First-principles data

formula  space group  case  theory  remark  result
(1 3 1) Ge₂RhY surface  Cmcm  -  r²SCAN  on (131), next to Rh  barrier to splitting adsorbed H2 in r2SCAN 0.13 eV; transition-state energy for splitting H2 in r2SCAN -0.08 eV
Ca₂Na₃NbO₆  Fddd  -  r²SCAN  -  energy of formation -2.73 eV per atom
Bi₂CaS₄  R3̄m  -  r2SCAN+rVV10  -  calculated least direct gap 1.52 eV
CdZnMn2Te4  I-42m  -  r2SCAN+rVV10  -  energy of formation -0.53 eV per atom
SrLaAsTe  R3m  (11-20) surface  r²SCAN  on (11−20), next to As and La  barrier to splitting gaseous H2 in r2SCAN 0.05 eV; barrier to splitting adsorbed H2 in r2SCAN 0.24 eV; transition-state energy for splitting H2 in r2SCAN 0.05 eV
(1 0 0) Al₂Mg₅Te₈ surface  I4̄m2  -  r2SCAN+rVV10  -  ionization potential 5.67 eV
Gd4Ti3O12  P21/c  -  HSE  -  calculated least direct gap 4.19 eV
Sc2GeSe4  Fd-3m  -  r2SCAN+rVV10  -  density 4.45 g/cm³; energy above competing phases 87 meV/atom; cohesive energy 4.71 eV/atom
K2Sc6Se6S3  P2/m  -  r²SCAN  -  energy of formation -1.97 eV per atom
Ag8WSb7Te16  R-3m  (10-14) surface, slab: large  r²SCAN  -  adsorption energy of H by r2SCAN -0.20 eV; adsorption energy of Cl by r2SCAN -1.06 eV; adsorption energy of H less that of Cl by r2SCAN 0.86 eV
Hf3TaCu3Pb  I4/mmm  -  r²SCAN  -  calculated band gap 0.00 eV
Ba₃F₃Hf₃O₈Rb  P4/nmm  -  r2SCAN+rVV10, without spin-orbit coupling, averaged at 300 K, over all directions  -  mean hole mass 1.81 mₑ